Simulation summary

PBEsol + Boltzmann transport with a constant mean free path gives Al5W in #182 (geometry optimized at the r²SCAN level) (remark: the same calculation in r2SCAN missed its lab check) a low-field Hall coefficient R_0 for H ∥ a at T = 295 K of -5.45 ×10⁻¹⁰ m³/C, a low-field ordinary R_H (295 K, H ∥ c) of -0.215 ×10⁻¹⁰ m³/C and a direction-averaged initial slope dρ_H/dB of the ordinary Hall resistivity at 295 K (negative if electron-like) of -3.71 ×10⁻¹⁰ m³/C.

HSE06 on r2SCAN geometries predicts that a Zn atom (bonded to 4 O; 2.97 Å from the defect) at interstitial H (charge -1; as H on metal; nearest metals Ga at 1.5 Å, Zn at 2.3 Å, Ga at 2.5 Å, Ga at 2.9 Å and Zn at 3.0 Å) in amorphous InGaZnO4 (remark: such values missed their lab check; a learned potential made the glass; the structure isn't a minimum in HSE06; usually not the lowest form at this charge) has a ⁶⁷Zn NQCC (C_Q) of 15.6 MHz.

r2SCAN on r2SCAN+rVV10 geometries gives a surface O atom (bonded to Si, and to Si of the adsorbate; 0.4 Å below the adsorbate-free surface's top heavy atom) beside the adsorbed product of the step O-Si(nPr)(OMe)2* + H2O → O-Si(nPr)(OH)(OMe)* + MeOH (earlier: Si(nPr)(OMe)3 binds at O-H and loses OMe as MeOH) on amorphous SiO2 with 4.1 OH per nm² (coverage 0.69 per nm²) (remark: one small patch, and a learned potential made the glass; the surface is metastable, as it has a lower form; the product may have lower forms) a net Bader charge of the oxygen atom in the ground state of -1.62 e and a Bader charge on O in the core-hole state, including the charge of the hole of -0.90 e.

LAK on r2SCAN geometries predicts that an O atom (bonded to 1 In, 1 Ga and 2 Zn at 1.82 to 2.54 Å) in amorphous oxide with a metal composition of In:Ga:Zn = 1:1:2 (defect-free, melt-quenched sample 6) (remark: such values missed their lab check; a learned potential made the glass; the sign means little, as η is near 1) has a ¹⁷O quadrupolar coupling constant C_Q of -2.64 MHz.